Compound & Symmetry & Case & measured & Functional & Remark & Result \\
\hline
BeO & I4/m, no. 87 & +4.5% biaxial strain parallel to (001) & unstrained BeO (P63mc): band gap 10.6 eV & DFT-HSE06 & - & theoretical minimum direct band gap 7.679 eV \\
Cu2Al2S3O & Pm, no. 6 & - & - & DFT-r2SCAN & doubtful: the cell and its end members may not have kept one structure & ΔE_mix vs. R-3m CuAlO2 and R-3m CuAlS2 123.7 meV atom⁻¹ \\
LiZn2AlSe4 & I-4, no. 82 & - & - & r2SCAN+D3(BJ) & - & hole conductivity effective mass (directional harmonic mean) 0.442 m_e \\
RuNiGaAl & Pmmm, no. 47 & - & - & BEEF-vdW & - & lowest zone-centre optic mode frequency (negative when imaginary) 123.2 cm⁻¹ \\
AlSiP & P3m1, no. 156 & -3% [0001] uniaxial strain & - & PET-OMAD-S (machine-learned potential) & - & energy relative to the unstrained structure 8.092 meV atom⁻¹; applied uniaxial stress (σ > 0 for tension) -4.218 GPa \\
Rb2LiYI6 & Fm-3m, no. 225 & - & - & DFT-PBEsol & - & formation enthalpy -1.60 eV atom⁻¹ \\
NbGa3 & I4/mmm & +1.6% uniaxial strain along [001], other dimensions held & - & DFT-HSE06 & - & lowest zone-centre optic mode frequency (negative when imaginary) 87.86 cm⁻¹ \\
Ba4Hf3O10 & I4/mmm, no. 139 & - & - & r2SCAN+D3(BJ) & - & static ε_r 30.4 \\
In2PbI4 & C2/m & - & - & DFT-HSE06 & - & theoretical minimum direct band gap 2.391 eV \\
Pt2Mo-type VNi2 & Immm, no. 71 & - & - & MEAM (force field) & doubtful: it relaxed to a cell whose proportions differ from the given one's by over 8% & lowest zone-centre optic mode frequency (negative when imaginary) 226.0 cm⁻¹ \\
Hf2Zr2Se4STe3 & Pm, no. 6 & - & - & HSE06+D3(BJ) & - & theoretical E_g 0.00 eV \\
YScSe2O6F2 & Pm, no. 6 & - & - & r2SCAN+D3(BJ)-ATM & doubtful & hole conductivity effective mass (directional harmonic mean) 2.000 m_e \\